{"formula": "AlGaP2Te4Se4", "sg": "P1", "case": "+0.5% uniaxial strain along [100]", "xc": "PBEsol", "calculated band gap [eV]": 0.39}
{"formula": "CdScSbS", "sg": "R3m", "xc": "MACE-MPA-0 (machine-learned potential)", "bulk modulus [GPa]": 33}
{"formula": "MoSi3C4", "sg": "Fmm2", "case": "ordered Amm2 structure", "xc": "vdW-DF2", "calculated band gap [eV]": 0.00}
{"formula": "Cu2BiAlSe4", "sg": "I-42m", "xc": "r2SCAN", "density [g/cm³]": 5.758, "mean distance to the nearest neighbour [Å]": 2.466, "lattice constant a [Å]": 5.915, "lattice constant c [Å]": 11.19, "mean distance from the Bi site to its 4 nearest neighbours [Å]": 2.837}
{"formula": "Ga4NP2As", "sg": "Cm", "case": "+3% uniaxial strain parallel to [001]", "xc": "GFN1-xTB (tight binding)", "volume [Å³/atom]": 20.6}
{"formula": "Co6Pd2Sn3Sb", "sg": "Pmm2", "xc": "v2-sregTM", "net moment [μB/atom]": 0.53}
{"formula": "SnCd5SeTe5", "sg": "Pm", "xc": "r2SCAN", "energy of formation [eV/atom]": -0.43}
{"formula": "Pd2SnSb", "sg": "Amm2", "xc": "r2SCAN", "remark": "doubtful", "density of states within about 0.4 eV of the Fermi level [states/eV per atom]": 0.334}
{"formula": "ordered Ga0.8Al0.2As", "sg": "I-4", "case": "+1.5% (001) biaxial strain", "xc": "SCAN", "mean electron mass [m_e]": 0.05}
{"formula": "Y2Pt4PbGa", "sg": "P-3m1", "xc": "r2SCAN", "volume [Å³/atom]": 20.0}
{"formula": "carbon tetrabromide", "sg": "I-42m", "xc": "evGW@r2SCAN", "onset of strong absorption (10 per μm) [eV]": 7.436, "reflectance at 589 nm [%]": 6.677, "refractive index at 589 nm": 1.697, "extinction coefficient at 589 nm": 0.000, "refractive index at 193 nm": 1.913, "extinction coefficient at 193 nm": 0.000, "measured": "CBr4 (monoclinic, C2/c): refractive index = 1.71 (at 589 nm, least principal value)"}
{"formula": "Sn2SeO5", "sg": "P-42_1c", "xc": "r2SCAN", "energy of formation [eV/atom]": -1.05}
{"formula": "Nb3Zn2", "sg": "I4/mmm", "xc": "SOGGA", "density of states within about 0.2 eV of the Fermi level [states/eV per atom]": 0.800}
{"formula": "Ti4Ir2Co4NiPtAl4", "sg": "I-42m", "xc": "r2SCAN", "volume [Å³/atom]": 13.4}
{"formula": "GST124", "sg": "R3m", "case": "strained +2.25% in shear between [1-100] and [0001]", "xc": "r2SCAN+rVV10", "mean distance to the nearest neighbour [Å]": 2.964, "shortest distance from Ge to its first shell of neighbours [Å]": 2.816, "longest distance from Ge to its first shell of neighbours [Å]": 2.816}
{"formula": "HfTaRu2O8", "sg": "C2/m", "xc": "MACE-MPA-0 (machine-learned potential)", "remark": "without LO-TO splitting", "top optical phonon [cm-1]": 682}